Relaxed structures from a DFT study of interstitial Si at the Si core of the 90° Shockley partial in SiC (F-43m)

They can include metastable forms and reference structures, such as a clean host or a free molecule. Learned potentials proposed many of the starting structures, and made any amorphous part.

The defect in the dipole's cell (C288Si289, charge -2), relaxed in r2SCAN:
577
Lattice="15.0888 -15.1411 0.0158 16.9147 15.1411 -0.0209 0 0 12.3218" pbc="T T T"
C 12.05 -10.429 0.011
C 8.445 -7.899 0.022
C 13.82 -7.892 0.009
C 19.127 -7.853 0.01
Si 10.247 -7.269 0.019
Si 15.601 -7.25 0.008
Si 20.897 -7.239 0.021
C 10.284 -5.37 0.025
C 15.643 -5.365 0.006
C 20.922 -5.37 0.016
Si 22.695 -4.779 0.027
Si 6.624 -4.716 0.027
Si 12.096 -4.736 0.014
Si 17.426 -4.724 0.005
C 22.751 -2.896 0.025
C 27.846 -2.923 0.004
C 6.602 -2.833 0.039
C 12.206 -2.844 0.011
Si 14.039 -2.207 0.003
C 14.293 -0.32 -0.002
C 27.26 2.149 0.001
C 16.277 2.213 -0.002
C 11.017 2.291 0.004
Si 18.079 2.846 -0.006
Si 7.56 2.919 0.024
Si 12.798 2.87 0.005
C 12.853 4.744 0.01
C 18.155 4.738 0
C 23.548 4.678 0.028
C 7.57 4.785 0.011
Si 25.349 5.321 0.006
Si 9.339 5.38 0.01
Si 14.625 5.365 0.004
Si 19.951 5.358 0.004
C 9.337 7.238 0.01
C 14.635 7.248 0.007
C 19.972 7.257 0.001
Si 11.103 7.847 0.025
Si 16.404 7.884 -0.001
Si 21.763 7.889 0.007
C 16.369 9.774 -0.008
C 21.746 9.79 -0.004
Si 12.829 10.349 0.005
Si 18.138 10.413 -0.014
Si 8.519 -2.434 0.078
Si 23.537 2.755 0.062
C 11.081 9.711 0.05
Si 24.52 -2.324 0.17
Si 8.801 -0.3 0.283
C 25.055 -0.502 0.603
C 26.588 -0.5 1.31
C 5.207 -0.254 1.421
C 13.044 -12.943 1.538
Si 14.802 -12.296 1.537
C 14.73 -10.409 1.545
C 20.013 -10.337 1.542
Si 16.494 -9.762 1.545
C 16.484 -7.88 1.548
C 18.286 -5.359 1.547
Si 14.773 -4.733 1.548
C 20.147 -2.859 1.54
C 3.839 -2.812 1.538
C 14.891 -2.846 1.543
Si 16.7 -2.2 1.535
Si 5.634 -2.138 1.526
C 22.17 -0.378 1.487
C 11.658 -0.308 1.542
C 16.958 -0.316 1.511
Si 3.419 0.344 1.474
Si 13.475 0.321 1.543
Si 18.767 0.317 1.491
Si 30.169 0.307 1.497
C 3.236 2.241 1.508
C 13.632 2.212 1.543
C 18.964 2.206 1.525
Si 26.261 2.721 1.549
Si 15.422 2.844 1.538
Si 20.791 2.808 1.531
Si 4.949 2.944 1.513
C 15.493 4.735 1.543
C 20.847 4.712 1.542
C 26.241 4.653 1.54
Si 6.688 5.409 1.549
Si 17.276 5.367 1.54
C 17.294 7.261 1.54
Si 13.749 7.865 1.549
Si 19.077 7.893 1.538
C 13.717 9.744 1.548
C 19.049 9.79 1.53
Si 15.468 10.392 1.532
Si 20.833 10.433 1.529
C 15.376 12.278 1.515
Si 17.118 12.929 1.506
C 16.886 14.821 1.491
Si 11.128 -9.82 1.555
C 11.133 -7.913 1.562
C 21.77 -7.875 1.559
Si 7.551 -7.256 1.569
Si 12.928 -7.266 1.554
Si 23.542 -7.289 1.56
Si 18.251 -7.235 1.55
C 12.973 -5.372 1.556
C 23.539 -5.442 1.564
C 7.57 -5.339 1.568
Si 9.411 -4.764 1.603
Si 25.29 -4.838 1.627
Si 20.058 -4.739 1.552
C 9.5 -2.904 1.643
Si 21.919 -2.265 1.554
Si 26.964 -2.334 1.551
Si 11.344 -2.209 1.554
C 8.402 2.37 1.625
Si 10.175 2.9 1.57
C 10.21 4.767 1.555
Si 22.653 5.326 1.568
Si 11.982 5.365 1.553
C 11.986 7.233 1.561
C 22.67 7.245 1.551
C 25.262 -2.996 1.714
C 24.379 2.104 1.654
Si 23.915 0.232 1.864
Si 8.15 0.58 2.182
Si 5.993 0.522 2.932
C 2.627 -0.301 3.037
C 29.272 -0.343 2.995
Si 0.819 0.324 3.044
Si 21.336 0.274 3.017
Si 27.395 0.258 2.955
Si 14.466 12.912 3.047
C 15.705 -12.926 3.073
Si 17.45 -12.278 3.072
C 12.047 -10.437 3.09
C 17.385 -10.395 3.083
Si 13.826 -9.787 3.085
Si 19.134 -9.739 3.09
C 8.448 -7.908 3.107
C 13.821 -7.897 3.091
C 19.122 -7.872 3.091
Si 10.251 -7.276 3.118
Si 15.601 -7.252 3.088
Si 20.886 -7.258 3.096
C 10.29 -5.381 3.142
C 15.645 -5.367 3.087
C 20.898 -5.404 3.092
Si 22.664 -4.839 3.096
Si 12.097 -4.734 3.104
Si 17.426 -4.723 3.086
Si 6.672 -4.648 3.093
C 22.674 -3.014 3.09
C 27.849 -2.908 3.098
C 12.202 -2.836 3.104
C 17.537 -2.841 3.079
C 6.671 -2.668 3.086
Si 2.884 -2.194 3.063
Si 14.047 -2.202 3.087
Si 19.321 -2.212 3.077
C 14.334 -0.319 3.064
C 19.549 -0.327 3.053
Si 10.917 0.335 3.117
Si 16.125 0.322 3.059
C 11.019 2.234 3.101
C 16.291 2.214 3.072
C 21.657 2.16 3.094
C 27.236 2.154 3.06
C 5.799 2.377 3.062
Si 18.089 2.844 3.069
Si 29.024 2.81 3.054
Si 12.798 2.85 3.089
Si 7.553 2.991 3.141
C 12.849 4.734 3.092
C 18.163 4.74 3.077
C 23.545 4.676 3.129
C 7.564 4.834 3.116
Si 25.35 5.314 3.09
Si 9.338 5.405 3.09
Si 14.623 5.361 3.085
Si 19.959 5.361 3.081
C 14.633 7.245 3.087
C 9.336 7.257 3.091
C 19.982 7.269 3.079
Si 11.108 7.846 3.107
Si 16.403 7.883 3.08
Si 21.778 7.905 3.084
C 11.091 9.698 3.131
C 16.367 9.772 3.074
C 21.774 9.832 3.074
Si 12.829 10.354 3.093
Si 18.134 10.409 3.066
C 18.037 12.3 3.051
Si 8.64 -2.14 3.157
Si 23.525 2.756 3.184
Si 24.354 -2.347 3.267
C 9.164 -0.3 3.406
C 23.845 -0.515 3.727
C 22.306 -0.497 4.401
C 26.729 -0.387 4.54
C 5.309 -0.251 4.516
C 16.874 14.821 4.548
C 13.03 -12.948 4.612
Si 14.796 -12.301 4.612
C 14.727 -10.414 4.623
C 20.017 -10.346 4.639
Si 11.149 -9.802 4.638
Si 16.491 -9.766 4.622
C 11.15 -7.909 4.648
C 16.482 -7.884 4.627
C 21.767 -7.854 4.646
Si 12.937 -7.262 4.634
Si 23.542 -7.275 4.649
Si 7.551 -7.241 4.643
Si 18.247 -7.238 4.628
C 12.983 -5.37 4.637
C 18.283 -5.364 4.627
C 23.542 -5.423 4.65
C 7.561 -5.309 4.643
Si 20.053 -4.75 4.628
Si 14.78 -4.731 4.63
C 20.134 -2.881 4.621
C 3.833 -2.81 4.609
C 14.898 -2.844 4.625
Si 21.902 -2.321 4.611
Si 26.959 -2.276 4.628
Si 16.703 -2.197 4.62
Si 5.621 -2.145 4.593
C 11.791 -0.302 4.613
C 16.944 -0.312 4.611
Si 13.536 0.324 4.615
Si 18.743 0.322 4.599
Si 30.143 0.303 4.551
Si 3.467 0.351 4.565
C 3.246 2.238 4.599
C 13.66 2.22 4.623
C 18.952 2.212 4.614
Si 15.438 2.85 4.616
Si 20.773 2.824 4.619
Si 26.331 2.799 4.635
Si 4.961 2.926 4.613
Si 10.208 2.946 4.633
C 15.502 4.74 4.622
C 20.842 4.725 4.626
C 26.277 4.697 4.625
C 10.218 4.796 4.625
Si 22.647 5.34 4.648
Si 6.68 5.434 4.639
Si 11.993 5.379 4.633
Si 17.283 5.369 4.619
C 11.991 7.242 4.643
C 17.297 7.262 4.619
C 22.668 7.258 4.632
Si 13.753 7.867 4.628
Si 19.078 7.892 4.618
C 13.721 9.742 4.627
C 19.049 9.79 4.609
Si 15.468 10.395 4.612
Si 20.832 10.432 4.609
C 15.373 12.284 4.593
Si 17.114 12.931 4.585
Si 25.3 -4.826 4.686
Si 9.387 -4.697 4.676
C 25.277 -2.976 4.739
C 9.432 -2.768 4.731
Si 11.362 -2.167 4.66
C 24.55 2.137 4.739
C 8.451 2.317 4.678
Si 24.983 0.257 4.95
Si 8.857 0.505 5.057
Si 21.511 0.266 6.047
C 15.697 -12.926 6.149
Si 17.441 -12.275 6.149
Si 2.884 -2.191 6.149
C 2.616 -0.302 6.098
C 19.639 -0.33 6.099
C 29.351 -0.346 6.106
Si 0.802 0.322 6.111
Si 27.559 0.257 6.072
Si 6.022 0.38 6.099
Si 10.957 0.492 6.07
C 21.688 2.163 6.136
C 5.858 2.277 6.141
Si 29.035 2.818 6.147
Si 18.136 10.412 6.149
C 18.037 12.302 6.131
Si 14.472 12.903 6.134
C 12.053 -10.435 6.173
C 17.382 -10.389 6.16
Si 13.83 -9.784 6.167
Si 19.129 -9.721 6.164
C 8.447 -7.891 6.185
C 13.825 -7.895 6.172
C 19.126 -7.852 6.169
Si 10.249 -7.263 6.183
Si 15.603 -7.25 6.168
Si 20.892 -7.228 6.178
C 10.288 -5.356 6.192
C 15.649 -5.365 6.168
C 20.92 -5.362 6.175
Si 22.694 -4.776 6.188
Si 6.61 -4.699 6.176
Si 12.104 -4.73 6.177
Si 17.429 -4.722 6.167
C 22.751 -2.893 6.185
C 27.847 -2.921 6.165
C 6.531 -2.803 6.165
C 12.219 -2.84 6.176
C 17.543 -2.838 6.16
Si 8.338 -2.167 6.224
Si 14.053 -2.202 6.166
Si 19.335 -2.209 6.153
C 14.331 -0.318 6.162
Si 16.115 0.325 6.154
C 27.26 2.148 6.161
C 16.289 2.216 6.159
C 11.085 2.35 6.167
Si 18.086 2.848 6.155
Si 23.537 2.756 6.224
Si 12.84 2.898 6.165
Si 7.572 2.962 6.173
C 18.159 4.74 6.161
C 23.549 4.681 6.19
C 7.566 4.814 6.171
C 12.872 4.766 6.169
Si 25.35 5.325 6.168
Si 9.339 5.396 6.17
Si 14.637 5.378 6.164
Si 19.954 5.359 6.165
C 9.337 7.249 6.171
C 14.641 7.257 6.168
C 19.972 7.259 6.162
Si 11.105 7.853 6.186
Si 16.407 7.889 6.16
Si 21.762 7.89 6.168
C 11.082 9.715 6.211
C 16.37 9.777 6.153
C 21.738 9.794 6.157
Si 12.83 10.352 6.166
Si 24.52 -2.323 6.331
C 7.775 -0.297 6.303
C 25.055 -0.501 6.763
C 26.588 -0.499 7.471
C 5.184 -0.253 7.624
C 11.655 -0.279 7.644
Si 30.163 0.305 7.647
C 16.873 14.82 7.63
C 13.042 -12.945 7.695
Si 14.799 -12.296 7.693
C 14.73 -10.41 7.703
C 20.012 -10.339 7.692
Si 11.13 -9.821 7.713
Si 16.492 -9.761 7.701
C 11.138 -7.916 7.716
C 16.485 -7.879 7.707
C 21.764 -7.855 7.714
Si 12.933 -7.266 7.713
Si 23.541 -7.282 7.722
Si 7.549 -7.236 7.726
Si 18.251 -7.233 7.709
C 12.979 -5.372 7.714
C 18.288 -5.357 7.708
C 23.54 -5.437 7.725
C 7.558 -5.302 7.717
Si 9.383 -4.686 7.71
Si 14.778 -4.733 7.708
Si 20.059 -4.737 7.714
C 20.148 -2.858 7.703
C 3.819 -2.813 7.707
C 9.425 -2.757 7.696
C 14.896 -2.845 7.706
Si 21.92 -2.264 7.716
Si 26.965 -2.333 7.712
Si 11.326 -2.166 7.679
Si 16.704 -2.2 7.699
Si 5.593 -2.134 7.708
C 22.171 -0.376 7.65
C 16.959 -0.315 7.682
Si 3.403 0.349 7.653
Si 13.477 0.332 7.676
Si 18.769 0.318 7.658
C 3.234 2.244 7.669
C 13.65 2.221 7.702
C 18.965 2.207 7.689
C 8.421 2.35 7.719
Si 26.261 2.721 7.709
Si 15.433 2.848 7.7
Si 20.793 2.81 7.693
Si 4.951 2.936 7.661
Si 10.2 2.914 7.706
C 15.499 4.739 7.704
C 20.849 4.715 7.704
C 26.242 4.655 7.7
C 10.211 4.777 7.712
Si 22.655 5.331 7.729
Si 6.676 5.438 7.694
Si 11.988 5.372 7.711
Si 17.28 5.369 7.702
C 11.988 7.238 7.722
C 17.295 7.262 7.701
C 22.67 7.254 7.712
Si 13.751 7.868 7.71
Si 19.077 7.894 7.701
C 13.717 9.746 7.709
C 19.046 9.79 7.693
Si 15.468 10.392 7.695
Si 20.827 10.433 7.696
C 15.375 12.278 7.677
Si 17.116 12.93 7.671
Si 25.291 -4.836 7.789
C 24.379 2.106 7.815
C 25.263 -2.994 7.875
Si 8.16 0.524 7.906
Si 23.916 0.233 8.026
Si 27.396 0.258 9.115
Si 5.939 0.547 9.143
C 15.691 -12.924 9.229
Si 17.433 -12.265 9.227
C 12.047 -10.436 9.249
C 17.379 -10.386 9.238
Si 13.827 -9.786 9.245
Si 19.13 -9.734 9.243
C 19.121 -7.868 9.249
Si 15.602 -7.252 9.248
C 10.281 -5.356 9.244
C 15.646 -5.367 9.249
Si 12.093 -4.723 9.245
Si 17.427 -4.724 9.248
C 12.184 -2.822 9.236
C 17.537 -2.842 9.242
C 6.669 -2.645 9.237
Si 2.883 -2.186 9.248
Si 14.034 -2.201 9.238
Si 19.322 -2.213 9.241
C 2.546 -0.299 9.169
C 9.182 -0.289 9.178
C 14.294 -0.315 9.224
C 19.549 -0.327 9.218
C 29.271 -0.342 9.153
Si 0.778 0.324 9.189
Si 16.106 0.323 9.223
Si 21.337 0.275 9.18
Si 10.91 0.355 9.212
C 11.02 2.24 9.24
C 16.286 2.214 9.238
C 27.236 2.154 9.22
C 5.797 2.404 9.213
Si 18.087 2.844 9.233
Si 29.023 2.81 9.213
Si 12.799 2.853 9.242
Si 7.539 3.04 9.223
C 12.849 4.735 9.25
C 18.162 4.74 9.239
C 7.56 4.864 9.239
Si 25.35 5.319 9.247
Si 9.342 5.411 9.248
Si 14.623 5.361 9.245
Si 19.959 5.363 9.243
C 14.633 7.244 9.247
C 19.982 7.271 9.24
Si 16.402 7.883 9.241
Si 21.777 7.911 9.248
C 16.366 9.771 9.236
C 21.772 9.838 9.237
Si 18.134 10.41 9.233
C 18.034 12.298 9.218
Si 14.466 12.912 9.208
C 8.446 -7.898 9.26
C 13.822 -7.896 9.251
Si 10.248 -7.263 9.251
Si 20.885 -7.255 9.258
C 20.899 -5.403 9.256
Si 22.665 -4.838 9.259
Si 6.661 -4.628 9.259
C 22.675 -3.014 9.252
C 27.849 -2.908 9.259
Si 8.611 -2.13 9.282
C 21.657 2.161 9.256
Si 23.526 2.757 9.345
C 23.546 4.679 9.289
C 9.338 7.261 9.252
Si 11.109 7.848 9.268
C 11.092 9.7 9.292
Si 12.829 10.355 9.255
Si 24.355 -2.346 9.429
C 23.847 -0.515 9.889
Si 8.197 0.631 10.384
C 22.308 -0.498 10.563
C 5.066 -0.197 10.619
C 26.733 -0.387 10.702
Si 30.136 0.303 10.714
Si 3.34 0.369 10.698
C 8.416 2.401 10.742
Si 17.11 12.93 10.748
C 16.859 14.823 10.711
C 13.025 -12.946 10.774
Si 14.791 -12.299 10.773
C 14.725 -10.412 10.785
C 20.009 -10.331 10.792
Si 11.147 -9.796 10.792
Si 16.491 -9.764 10.784
C 11.144 -7.897 10.794
C 16.482 -7.882 10.789
C 21.77 -7.863 10.806
Si 12.933 -7.258 10.79
Si 23.544 -7.279 10.811
Si 7.549 -7.243 10.801
Si 18.248 -7.239 10.79
C 12.974 -5.363 10.788
C 18.283 -5.366 10.789
C 23.542 -5.425 10.812
C 7.562 -5.317 10.797
Si 20.054 -4.753 10.792
Si 25.3 -4.827 10.848
Si 9.397 -4.735 10.792
Si 14.774 -4.729 10.787
C 20.135 -2.884 10.784
C 3.873 -2.789 10.782
C 9.47 -2.846 10.8
C 14.886 -2.842 10.781
Si 21.903 -2.321 10.773
Si 26.959 -2.277 10.79
Si 11.342 -2.188 10.8
Si 16.695 -2.199 10.779
Si 5.729 -2.02 10.802
C 11.683 -0.301 10.769
C 16.928 -0.314 10.772
Si 13.478 0.321 10.775
Si 18.735 0.321 10.76
C 13.635 2.213 10.784
C 18.948 2.211 10.777
C 3.212 2.261 10.75
Si 15.424 2.845 10.779
Si 20.771 2.823 10.781
Si 26.332 2.8 10.795
Si 4.935 2.949 10.762
Si 10.193 2.921 10.77
C 15.495 4.735 10.784
C 20.84 4.723 10.787
C 26.277 4.7 10.782
C 10.215 4.779 10.784
Si 22.646 5.339 10.809
Si 6.682 5.423 10.796
Si 11.986 5.37 10.793
Si 17.278 5.367 10.781
C 11.989 7.235 10.804
C 17.296 7.262 10.78
C 22.668 7.256 10.791
Si 13.751 7.863 10.79
Si 19.08 7.896 10.78
C 13.719 9.738 10.788
C 19.056 9.795 10.771
Si 15.466 10.393 10.774
Si 20.844 10.457 10.776
C 15.369 12.282 10.755
C 25.278 -2.977 10.901
C 24.552 2.137 10.9
Si 24.985 0.258 11.111
C 7.344 -0.322 11.515
Si 21.509 0.264 12.207
Si 27.562 0.258 12.236
Si 5.875 0.463 12.151
C 15.689 -12.925 12.313
Si 17.432 -12.268 12.312
C 17.381 -10.384 12.325
Si 13.829 -9.782 12.329
Si 19.131 -9.72 12.329
C 17.538 -2.84 12.319
Si 2.895 -2.187 12.297
Si 19.331 -2.211 12.313
C 2.576 -0.297 12.267
C 19.637 -0.331 12.257
C 29.354 -0.346 12.275
Si 0.784 0.323 12.282
Si 16.094 0.323 12.312
Si 10.926 0.43 12.303
C 21.688 2.161 12.297
C 5.814 2.326 12.293
Si 29.035 2.822 12.309
C 18.04 12.302 12.292
Si 14.471 12.902 12.296
